Calculated properties

- bare β-Si3N4(0001), C atom (bonded to H, 2 C and Ru; one of 6 alike) of intact adsorbed Ru(EtCp)2, coverage 0.67 per nm²: r2SCAN on r2SCAN+rVV10 geometries (remark: the surface is metastable, as it has a lower form; partly dissociated, with a bond stretched by over 18%) Bader charge of C (ground state) -0.15 e, Bader charge of C (with the core hole, counting its charge) -1.09 e, adsorbate's gain of Bader electrons with the core hole (which overstates the charge transfer) 0.37, range of the initial-state C 1s shifts over the like atoms (highest less lowest) 0.62 eV
- (001)-oriented anatase TiO2 after surface hydroxylation (4.7 × 10¹⁴ terminal OH groups/cm²), C atom (in CHO2; bonded to H and 2 O) of the adsorbed product of the step OH* + HCOOH → O2CH* + H2O, adsorption density 0.78 nm⁻²: r2SCAN on r2SCAN+rVV10 geometries (remark: the real surface's full reconstruction is left out; the product may have lower forms) Bader charge of C (ground state) 1.66 e
- hydroxylated (-111) surface of monoclinic HfO2 (2.3 terminal OH/nm², 2.3 bridging OH/nm², 2.3 H2O/nm²), C atom (in C4F5; bonded to 2 F and C) of reacted hexafluorobutadiene (split into F (on Hf) and C4F5 (on O)), adsorption density 0.76 nm⁻²: r2SCAN on r2SCAN+rVV10 geometries (remark: other products may be lower; less sure, as electrons probably drifted into a level that the hole pulls down) Bader charge of C (with the core hole, counting its charge) 0.26 e, adsorbate's gain of Bader electrons with the core hole (which overstates the charge transfer) 0.19
- bare RuAl(110), C atom (bonded to H and 2 C, and to Ru of the surface; one of 2 alike) of intact adsorbed RuCp2, coverage 1.00 per nm²: r2SCAN on r2SCAN+rVV10 geometries (remark: partly dissociated, with a bond stretched by over 18%; at best metastable, as a reacted form is lower) Bader charge of C (ground state) -0.12 e, Bader charge of C (with the core hole, counting its charge) -1.12 e, adsorbate's gain of Bader electrons with the core hole (which overstates the charge transfer) 0.91
- clean α-Al2O3(0001) surface, C atom (in C11H10Co2O5; bonded to H, C and 2 Co) of the adsorbed product of the step CCTBA → CO* + C11H10Co2O5* (CCTBA dissociates at its Co-C bond), adsorption density 0.73 nm⁻²: r2SCAN on r2SCAN+rVV10 geometries (remark: the product may have lower forms) Bader charge of C (ground state) -0.31 e, Bader charge of C (with the core hole, counting its charge) -1.28 e, adsorbate's gain of Bader electrons with the core hole (which overstates the charge transfer) 0.16
- pristine copper (111) substrate, C atom (in a molecule with no bond to the surface; bonded to 2 H, C and Si) of intact adsorbed Si(nPr)Cl3, adsorption density 1.14 nm⁻²: r2SCAN on r2SCAN+rVV10 geometries (remark: at best metastable, as a reacted form is lower) Bader charge of C (ground state) -0.81 e, Bader charge of C (with the core hole, counting its charge) -1.44 e, adsorbate's gain of Bader electrons with the core hole (which overstates the charge transfer) 0.33
- 4H-SiC (P63mc), As on Si's site next to Ge on Si's site, 4H polytype, charge +1, on the Si site with 4 C at 1.88 to 1.89 Å and the Si site with 4 C at 1.89 to 1.90 Å: r²SCAN Bader charge of C (one atom 1.2 Å from the defect's centre) -2.00 e, Bader charge of C (one atom 2.1 Å from the defect's centre) -2.46 e, Bader charge of C (mean over 2 atoms 2.5 Å from the defect's centre) -2.27 e, Bader charge of C (mean over 2 atoms 3.1 Å from the defect's centre) -2.46 e, Bader charge of C (one atom 3.3 Å from the defect's centre) -2.28 e, Bader charge of Si (mean over 3 atoms 3.5 Å from the defect's centre) 2.77 e
- dehydrated amorphous SiO2 surface exposing strained silicon atoms and bearing 1.4 free OH groups per square nanometer, C atom (bonded to 3 H and C; one of 6 alike) of intact adsorbed SiH2(NHtBu)2, adsorption density 0.69 nm⁻²: r2SCAN on r2SCAN+rVV10 geometries (remark: one small patch, and a learned potential made the glass; the surface is metastable, as it has a lower form) Bader charge of C (ground state) 0.00 e, Bader charge of C (with the core hole, counting its charge) -1.12 e, adsorbate's gain of Bader electrons with the core hole (which overstates the charge transfer) 0.08, range of the initial-state C 1s shifts over the like atoms (highest less lowest) 0.71 eV
- clean (100) facet of the cubic polymorph of TaN (distorted structure), C atom (bonded to H, 2 C and Mg; one of 4 alike) of intact adsorbed MgCp2, adsorption density 0.65 nm⁻²: r2SCAN on r2SCAN+rVV10 geometries (remark: the thin slab distorts; the surface is metastable, as it has a lower form; partly dissociated, with a bond stretched by over 18%) Bader charge of C (ground state) -0.23 e, Bader charge of C (with the core hole, counting its charge) -1.32 e, adsorbate's gain of Bader electrons with the core hole (which overstates the charge transfer) 0.67, range of the initial-state C 1s shifts over the like atoms (highest less lowest) 0.09 eV
- Ru(0001), with a full layer of H in fcc hollows, C atom (in a molecule with no bond to the surface; bonded to 3 H and C; one of 2 alike) of intact adsorbed AlMe2(OiPr), coverage 0.99 per nm²: r2SCAN on r2SCAN+rVV10 geometries (remark: at best metastable, as a reacted form is lower) Bader charge of C (ground state) 0.00 e, Bader charge of C (with the core hole, counting its charge) -1.11 e, adsorbate's gain of Bader electrons with the core hole (which overstates the charge transfer) 0.23, range of the initial-state C 1s shifts over the like atoms (highest less lowest) 0.11 eV
- pristine molybdenum (110) substrate, C atom (in C10H9Ni; bonded to H and 2 C, and to Mo of the surface; one of 3 alike) of reacted NiCp2 (split into C10H9Ni (on Mo) and H (on Mo)), adsorption density 0.89 nm⁻²: r2SCAN on r2SCAN+rVV10 geometries (remark: other products may be lower) Bader charge of C (ground state) -0.22 e, Bader charge of C (with the core hole, counting its charge) -1.23 e, adsorbate's gain of Bader electrons with the core hole (which overstates the charge transfer) 0.88, range of the initial-state C 1s shifts over the like atoms (highest less lowest) 0.11 eV
- bare C54-TiSi2(001), C atom (in C6H18HfN3; bonded to 3 H and N; C-N 1.45 Å) of reacted HfCp(NMe2)3 (split into C6H18HfN3 (on Si and Ti) and C5H5 (on Ti)), coverage 0.64 per nm²: r2SCAN on r2SCAN+rVV10 geometries (remark: the thin slab distorts; the surface is metastable, as it has a lower form; other products may be lower; the hole is probably overscreened in this small cell; a charge-transfer final state, so the main line may lie higher) Bader charge of C (with the core hole, counting its charge) -0.77 e, adsorbate's gain of Bader electrons with the core hole (which overstates the charge transfer) 0.84
- Si(100)-(2×1) with one OH and one H coadsorbed on each dimer in a non-alternating arrangement along the row, C atom (bonded to 3 H and O; one of 4 alike) of intact adsorbed Ti(OMe)4, adsorption density 0.85 nm⁻²: r2SCAN on r2SCAN+rVV10 geometries (remark: the surface is metastable, as it has a lower form; at best metastable, as a reacted form is lower) Bader charge of C (ground state) 0.55 e, Bader charge of C (with the core hole, counting its charge) -0.56 e, adsorbate's gain of Bader electrons with the core hole (which overstates the charge transfer) 0.08, range of the initial-state C 1s shifts over the like atoms (highest less lowest) 0.19 eV
- pristine aluminum (111) substrate, C atom (bonded to 3 H and C; one of 2 alike) of intact adsorbed iPrOH, adsorption density 0.91 nm⁻²: r2SCAN on r2SCAN+rVV10 geometries (remark: the hole is probably overscreened in this small cell; a charge-transfer final state, so the main line may lie higher) Bader charge of C (with the core hole, counting its charge) -1.13 e, adsorbate's gain of Bader electrons with the core hole (which overstates the charge transfer) 0.49
- hydroxylated (0001) surface of wurtzite ZnO with 5.6 bridging OH groups per nm², C atom (in C4H10Al; bonded to 3 H and C; 1.5 Å above the adsorbate-free surface's top heavy atom) of reacted AlEt3 (split into C4H10Al (on O) and C2H5 (on Zn)), adsorption density 0.92 nm⁻²: r2SCAN on r2SCAN+rVV10 geometries (remark: the slab has an unscreened polarization field; other products may be lower) Bader charge of C (ground state) 0.07 e, Bader charge of C (with the core hole, counting its charge) -1.08 e, adsorbate's gain of Bader electrons with the core hole (which overstates the charge transfer) 0.15
- monoclinic ZrO2(-111) hydroxylated to 4.5 bridged OH groups/nm², C atom (bonded to 2 F and C) of intact adsorbed hexafluorobutadiene, adsorption density 0.75 nm⁻²: r2SCAN on r2SCAN+rVV10 geometries Bader charge of C (ground state) 1.06 e, Bader charge of C (with the core hole, counting its charge) 0.27 e, adsorbate's gain of Bader electrons with the core hole (which overstates the charge transfer) 0.21